Simulation summary

## GeAsSe (Pnna, no. 52), two-dimensional (2D) nanosheet, 2-layer-thick film
HSE06@PBE results
calculated smallest direct gap: 2.546 eV

## Hf3ZrC4 (Cmmm, no. 65), V_Zr[0] center, 32-atom supercell, elemental reference states
optB88-vdW results
remark: doubtful: it includes the strain energy of another functional's geometry
formation energy: 9.0 eV

## Cu2GeSe3 (Cc), (010) surface, 11.8 Å film
r2SCAN results
electron affinity: 4.7 eV

## GaAlNAs (11-20) (P3m1, no. 156), slab thickness = 7.0 Å
PBE results
electron affinity: 3.9 eV

## Li2TaNbS6 (R3), neutral Nb-on-Li antisite (site 2 of 2), 30-atom cell
optB86b-vdW results
remark: doubtful
net spin moment of the cell: 0.448 μB
largest spin moment on one atom: 0.175 μB

## HfNbZrTiO8 (I-4, no. 82)
PBE results
remark: doubtful
mean distance from Hf to its 4 nearest neighbours: 2.123 Å
mean distance from Nb to its 4 nearest neighbours: 1.927 Å

## B20 NiSi (P213), (001) surface, 6.7 Å film
PBEsol results
surface energy: 1.1 J/m2

## C (10-11) (R-3, no. 148), 13.4 Å thick hydrogen-passivated film
PBE results
calculated band gap: 3.6 eV
lab value: bulk C (phase not stated): band gap 5.5 eV (293 K, insulating carbon)

## LaTaO4 (100) (I-4m2, no. 119), slab thickness = 6.0 Å
PBEsol results
mean distance to the nearest neighbour: 1.992 Å
distance between the film's outermost nuclei: 5.571 Å
shortest distance between two atoms: 1.843 Å

## PdGa5 (I4/mcm), In substituting for Pd, 1 in 4
PBEsol results
remark: doubtful
density of states within about 0.4 eV of the Fermi level: 0.295 states/eV per atom

## TaVO5 (P21/m), (010) surface, 7.4 Å film
HSE06 results
calculated smallest direct gap: 3.197 eV

## V2CN (110) (P4/mmm, no. 123), slab thickness = 6.2 Å
PBE results
work function: 4.0 eV

## CdMnTe2 (11-20) (P-3m1, no. 164), slab thickness = 8.3 Å
PBEsol results
remark: doubtful
density of states within about 0.2 eV of the Fermi level: 0.111 states/eV per atom
spin polarisation near the Fermi level: 49.86 %

## rock-salt ScC (001), slab thickness = 9.3 Å
rVV10 results
density of states within about 0.2 eV of the Fermi level: 0.846 states/eV per atom

## Ni3Zn2Sn2 (C2/m)
PBEsol results
formation energy: -0.2 eV/atom

## WMo (P21/m), (001) surface, 5.2 Å film
PBE results
mean distance to the nearest neighbour: 2.532 Å
distance between the film's outermost nuclei: 3.528 Å
shortest distance between two atoms: 2.532 Å